DFT results

1. Al₀.₂₅Ga₀.₇₅N with Si₃N₄ films on its polar faces, N atom (bonded to 1 N at 1.61 Å and 2 Si at 1.69 to 1.78 Å; 0.0 Å from the defect's centre; 3.5 Å into the amorphous Si3N4 from the interface at the metal face (0001) of Al0.25Ga0.75N) at an N dangling bond (backed by two Si) (charge +1; 3.5 Å into the amorphous Si3N4 from the interface at the metal face (0001) of Al0.25Ga0.75N) in a stack: r²SCAN ΔSCF on HSE06 geometries (remark: atoms' shifts narrowly missed their lab check; one small model of the interface) change in the same atom's N 1s binding energy on introducing the defect 1.15 eV
2. hydroxylated α-cristobalite SiO₂(101) (single silanols, 4.9 OH/nm²), N atom (in C6H6N; bonded to H and C, and to Si of the surface) of the adsorbed product of the step OH* + aniline → NHPh* + H2O, adsorbed at a surface density of 0.61 × 10¹⁴ per cm²: HSE06 ΔSCF on r²SCAN+rVV10 geometries (remark: not checked against measurements; the product may have lower forms) shift in nitrogen 1s binding energy from that of nitrogen bonded to 2 H and C in gaseous aniline -0.90 eV
3. a-HfO₂ functionalized with OH at 6.7 groups/nm², N atom (bonded to 2 C and Hf) of intact adsorbed HfCp(NMe2)3, adsorbed at a surface density of 0.84 × 10¹⁴ per cm²: r²SCAN ΔSCF on r²SCAN+rVV10 geometries (remark: not checked against measurements; one small patch, and a learned potential made the glass; at best metastable, as a reacted form is lower; a bond of the surface opens) ΔBE(N 1s) vs. N bonded to 2 C and 1 Hf in HfCp(NMe2)3(g) -0.75 eV, initial-state shift ΔE_init(N 1s) relative to N bonded to 2 C and Hf in a free CpHf(NMe2)3 molecule 0.03 eV, N 1s final-state shift with respect to N bonded to 2 C and Hf in the free HfCp(NMe2)3 molecule -0.78 eV
4. beta-N₄Si₃, H interstitial next to an Al substitutional on Si, charge 0, atom: N with 1 H at 1.06 Å, 2 Si at 1.78 Å and 1 Al at 1.92 Å, 1.1 Å from the defect: HSE06 ΔSCF on r²SCAN geometries (remark: such values missed their lab check) N 1s binding energy shift with respect to the corresponding site in the pristine bulk 1.17 eV, N 1s core-level shift with respect to the site-averaged pristine bulk value 0.87 eV
5. Ru(0001)-(2×2) with 0.25 ML of O in hcp sites, N atom (bonded to 2 C and Hf, and to Ru of the surface; one of 2 alike) of intact adsorbed Hf(NMe2)4, adsorbed at a surface density of 0.99 × 10¹⁴ per cm²: RPBE ΔSCF on r²SCAN+rVV10 geometries (remark: not checked against measurements) BE(N 1s) + Φ(adsorbate-free surface) − BE(N 1s, N bonded to 2 C and Hf in Hf(NMe2)4 gas) -0.22 eV
6. Cl-covered Si(100)-p(2×1) with all dimers doubly occupied (one Cl per dimer Si), N atom (bonded to H and 2 C) of intact adsorbed imidazole, adsorbed at a surface density of 0.85 × 10¹⁴ per cm²: HSE06 ΔSCF on r²SCAN+rVV10 geometries (remark: not checked against measurements; a bond of the surface opens; less sure, as electrons probably drifted into a level that the hole pulls down) core-level N 1s binding-energy shift (relative to N bonded to H and 2 C in gaseous imidazole) 0.77 eV
7. adsorbate-free Ir (111) facet, N atom (in C6H14NSi; bonded to 2 C and Si) of reacted SiH3(NiPr2) (split into C6H14NSi (on Ir) and 3 × H (on Ir)), adsorbed at a surface density of 0.98 × 10¹⁴ per cm²: RPBE ΔSCF on r²SCAN+rVV10 geometries (remark: not checked against measurements; other products may be lower) N 1s binding energy plus the adsorbate-free surface's work function, minus the 1s binding energy of N bonded to 2 C and Si in gaseous SiH₃(NiPr₂) -0.24 eV
8. (0001) Al₀.₂₅Ga₀.₇₅N capped with Al₂O₃, N atom (bonded to 1 Al at 1.87 Å and 3 Ga at 1.94 to 1.97 Å; 3.3 Å from the defect's centre; 6.1 Å into the Al0.25Ga0.75N from the interface at the N face (000-1) of Al0.25Ga0.75N) at an N vacancy (charge 0; spin moment 1 μB; 6.1 Å into the Al0.25Ga0.75N from the interface at the N face (000-1) of Al0.25Ga0.75N) in a stack: PBEsol ΔSCF on HSE06 geometries (remark: atoms' shifts narrowly missed their lab check; one small model of the interface; the glass has partly ordered; the mean of any spin-split line) N 1s CLS vs. the mean BE in the defect-free Al₀.₂₅Ga₀.₇₅N interior -0.26 eV
9. TiN(111) with a complete O monolayer at the would-be N positions and 1/3 ML of H bound to O, N atom (in a molecule with no bond to the surface; bonded to H and 3 C; donating an H bond to O) of intact adsorbed NMe3, adsorbed at a surface density of 1.08 × 10¹⁴ per cm²: r²SCAN ΔSCF on r²SCAN+rVV10 geometries (remark: not checked against measurements; an idealized termination; the hole is probably overscreened in this small cell; a charge-transfer final state, so the main line may lie higher) core-level N 1s binding-energy shift (relative to N bonded to 3 C in gaseous NMe3, after adding the adsorbate-free surface's work function) 1.47 eV, final-state (screening) part of the N 1s shift (relative to N bonded to 3 C in gaseous NMe3, after adding the adsorbate-free surface's work function) -1.59 eV
10. wurtzite GaN (space group #186), As substitutional on N next to an As substitutional on N, charge +2, atom: N with 4 Ga at 1.91 to 1.98 Å, 3.5 Å from the defect: r²SCAN ΔSCF (remark: such values missed their lab check) N 1s XPS chemical shift relative to the defect-free host 0.81 eV, initial-state term of ΔEB(N 1s) (defective minus perfect crystal) 0.96 eV, screening contribution to the N 1s binding-energy shift with respect to the pristine crystal -0.15 eV
11. wurtzite AlN, N monovacancy, charge +3, atom: N with 5 Al at 1.93 to 2.20 Å, 4.8 Å from the defect: r²SCAN ΔSCF (remark: such values missed their lab check) N 1s XPS chemical shift relative to the defect-free host 1.75 eV, initial-state term of ΔEB(N 1s) (defective minus perfect crystal) 1.89 eV, screening contribution to the N 1s binding-energy shift with respect to the pristine crystal -0.14 eV
12. SiO2 on Si3N4, N atom (bonded to 3 Si at 1.71 to 1.79 Å; 3.1 Å from the defect's centre; 3.9 Å into the amorphous Si3N4 from the interface) at an N vacancy (charge +1; 5.8 Å into the amorphous Si3N4 from the interface) in a stack: HSE06 ΔSCF (remark: atoms' shifts narrowly missed their lab check; one small model of the interface; atoms move off their sites; not converged with the cell's size) change in the same atom's N 1s binding energy on introducing the defect -0.07 eV